Task: estimate the OFR2 result for the hafnium tantalum tin sulfide HfTaSn2S8 (C2/m, monoclinic).
Answer: density of states N(E) averaged over approximately EF ± 0.4 eV 0.232 states/eV per atom

Q: What does HSE06 give for the (1 0 0) surface plane of lead selenide PbSe2 (I4/mcm, tetragonal) (6.4 Å slab) (remark: doubtful: it includes the strain energy of another functional's geometry)?
A: The specific surface energy is 0.3 J m-2.